When N diffusion along the coincidence-site-lattice interface between Cu(111) and O-terminated α-quartz SiO₂(0001) (coincidence-site match of 4:1 surface cells, θ = 0°, SiO₂ strain 2.8%, 2.8%) is calculated with r2SCAN meta-GGA (remark: this method missed its lab check; an idealized interface; some host atoms leave their sites in the lowest form), the energy of the interstitial N above the most stable state of N there is 0.16 eV.